DFT results

According to HSE06, Cl_O in amorphous In-Ga-Zn-O (In:Ga:Zn = 2:1:1) (mean over sites, EF = E_CBM, vs. ½Cl2 and ½O2) (remark: a learned potential made the glass; not checked against measurements; some of its traps are shallow in r2SCAN, and may ionise in a larger cell) has a formation energy (charge -1) of 2.95 eV.
At the transition-state theory on HSE06//r2SCAN+rVV10 with r2SCAN+rVV10's prefactor level, a single Ir_ad on Si(111) with all top-layer Si atoms singly Cl-terminated (remark: the same calculation in r2SCAN+rVV10 missed its lab check on barriers; it lies within the top layers, so is no ordinary adatom; the saddle lies beneath the surface; may depend on the cell and k-mesh) shows a rate per path of hopping in the easiest direction (25 °C) of 99000 s⁻¹, a rate per path of hopping in the easiest direction (100 °C) of 3e+06 s⁻¹, a rate per path of hopping in the easiest direction (250 °C) of 1.4e+08 s⁻¹ and a rate per path of hopping in the easiest direction (400 °C) of 1.2e+09 s⁻¹.